First-principles data

Crystal & Symmetry & Case & Functional & Remark & Result \\
\hline
ordered Sn$_{0.25}$Si$_{0.25}$Ge$_{0.5}$ & #122 & -1% biaxial strain parallel to (001) & PET-MAD-S 1.6 (machine-learned potential) & - & strain energy 1.588 meV/atom; ⟨σ$_{∥}$⟩ (tension positive) -1.038 GPa \\
BaSrNb$_{2}$O$_{6}$ & #123 & +3% (100) biaxial strain, out-of-plane dimension fixed & PBE & doubtful & strain energy 29.23 meV/atom \\
In6Ga2Te3Se5 & Pm & -2% biaxial strain in the (001) plane & r²SCAN+D3(BJ) & - & strain energy 6.716 meV/atom; ⟨σ$_{∥}$⟩ (tension positive) -1.745 GPa \\
CrW$_{2}$CN$_{2}$ & #38 & [100] axis strained uniaxially by -1% & PET-OMat-S (machine-learned potential) & - & strain energy 2.325 meV/atom; uniaxial stress (+ tensile, − compressive) -7.613 GPa \\
Pb2ZrTiO6 & I4mm & -0.8% biaxial strain in the (001) plane & PBEsol & - & strain energy 1.182 meV/atom; ⟨σ$_{∥}$⟩ (tension positive) -1.742 GPa \\
InGaSSe & - & sheet, +1% biaxial strain in its plane & PET-OMat-S (machine-learned potential) & - & strain energy 1.462 meV/atom; average in-plane stress (tensile positive) 0.709 N/m \\
TaW6Mo & R-3m & +6.75% shear strain between [0001] and [1-100] & PET-OMat-S (machine-learned potential) & - & strain energy 30.76 meV/atom; σ$_{shear}$ 8.901 GPa \\
VCo2NiSi2 & Pmc21 & +0.8% biaxial strain in the (001) plane & SevenNet-0 (machine-learned potential) & - & strain energy 0.804 meV/atom; ⟨σ$_{∥}$⟩ (tension positive) 1.352 GPa \\
CdZn2SeTe2 & Cm & +1.2% biaxial strain in the (010) plane & Stillinger-Weber (force field) & - & strain energy 2.400 meV/atom; ⟨σ$_{∥}$⟩ (tension positive) 1.126 GPa \\
Al$_{3}$B$_{5}$N$_{8}$ & #8 & [100] axis strained uniaxially by -2% & PET-OMat-S (machine-learned potential) & - & strain energy 5.019 meV/atom; uniaxial stress (+ tensile, − compressive) -10.31 GPa \\
ordered TiSe$_{0.5}$S$_{0.5}$ & #44 & +0.75% biaxial strain parallel to (100) & PET-OMAD-S (machine-learned potential) & - & strain energy 1.526 meV/atom; ⟨σ$_{∥}$⟩ (tension positive) 2.112 GPa \\
α-quartz SiO2 & P3121 & +2% uniaxial strain along [0001] & PBE & - & strain energy 1.546 meV/atom; uniaxial stress (+ tensile, − compressive) 1.944 GPa \\
cuprite red copper oxide & - & under +6.75% shear between [001] and [110] & PBE & - & strain energy 1.473 meV/atom; σ$_{shear}$ 0.552 GPa \\
ordered Cd$_{0.5}$Zn$_{0.5}$S & #156 & [0001] axis strained uniaxially by +2% & SevenNet-l3i5+D3(BJ) (machine-learned potential) & - & strain energy 2.461 meV/atom; uniaxial stress (+ tensile, − compressive) 1.806 GPa \\
CdI2-type hafnium(IV) selenide & - & -3% biaxial strain parallel to (0001) & PBE+D3(BJ) & - & strain energy 20.19 meV/atom; ⟨σ$_{∥}$⟩ (tension positive) -4.337 GPa \\
In3P2As & P3m1 & -0.5% biaxial strain in the (0001) plane & r²SCAN & - & strain energy 0.603 meV/atom; ⟨σ$_{∥}$⟩ (tension positive) -0.715 GPa \\
SnSi$_{2}$Ge$_{3}$ & #44 & +2.4% (001) biaxial strain, out-of-plane dimension fixed & SevenNet-0 (machine-learned potential) & - & strain energy 9.580 meV/atom; ⟨σ$_{∥}$⟩ (tension positive) 2.499 GPa \\
WNb$_{3}$Se$_{7}$Te & #156 & +1.5% (0001) biaxial strain, out-of-plane dimension fixed & PBE+D3(BJ) & - & strain energy 5.053 meV/atom; ⟨σ$_{∥}$⟩ (tension positive) 2.655 GPa \\
BaNiSe$_{2}$ & #166 & -1% biaxial strain parallel to (0001) & SevenNet-l3i5 (machine-learned potential) & - & strain energy 1.087 meV/atom; ⟨σ$_{∥}$⟩ (tension positive) -0.696 GPa \\
NbWO$_{4}$ & #65 & -2.4% biaxial strain parallel to (100) & PET-MAD-S 1.6 (machine-learned potential) & - & strain energy 26.57 meV/atom; ⟨σ$_{∥}$⟩ (tension positive) -16.98 GPa \\
Mn$_{2}$CoNi & #47 & -1.5% (001) biaxial strain, out-of-plane dimension fixed & PET-OMat-S (machine-learned potential) & - & strain energy 9.468 meV/atom; ⟨σ$_{∥}$⟩ (tension positive) -10.25 GPa \\
Cu$_{2}$NiSn & #63 & -0.5% biaxial strain parallel to (001) & PET-OMat-S (machine-learned potential) & - & strain energy 0.373 meV/atom; ⟨σ$_{∥}$⟩ (tension positive) -0.882 GPa \\
TaMo$_{3}$N$_{4}$ & #10 & [001] axis strained uniaxially by +0.75% & PET-OMAD-S (machine-learned potential) & - & strain energy 0.903 meV/atom; uniaxial stress (+ tensile, − compressive) 3.952 GPa \\
HfWO$_{5}$ & #31 & -1.5% [100] uniaxial strain, lateral dimensions fixed & SevenNet-0+D3(BJ) (machine-learned potential) & - & strain energy 3.226 meV/atom; uniaxial stress (+ tensile, − compressive) -4.849 GPa \\